DFT results

| Formula | Space group | Functional | Permittivity at 633 nm (ε1) | Permittivity at 633 nm (ε2) |
|---|---|---|---|---|
| Zr₆Sn₂O | P4/mnc | r2SCAN | -1.7 | 16 |